Q: What does HSE06 on r2SCAN geometries give for an O atom (bonded to 2 In and 1 Ga; 3.85 Å from the defect) at an O vacancy holding one H (charge +1; as H on metal; the missing O was bonded to 2 Ga and 1 Zn; nearest metals Zn at 2.0 Å, Ga at 2.5 Å, Ga at 3.3 Å, In at 3.6 Å and In at 3.7 Å) in reduced-density amorphous InGaZnO$_4$ (ρ = 4.75 g cm⁻³) (remark: such values missed their lab check; a learned potential made the glass; includes a lasting rearrangement of the glass)?
A: The oxygen-17 quadrupolar coupling C_Q is 4.79 MHz.